DFT results

Crystal; Symmetry; System; Method; Result
cubic Ti-Co-Pt-Al compound TiCoPtAl; F-43m, #216; uniaxial strain ∥ [001]: +2.4%; EAM (force field); "strain energy -2.018 meV per atom; uniaxial stress σ (positive in tension) -1.846 GPa"
monoclinic C2H4N2S2; P2_1/c, #14; at 1 GPa; HSE06+D3(BJ); calculated lowest direct bandgap 3.279 eV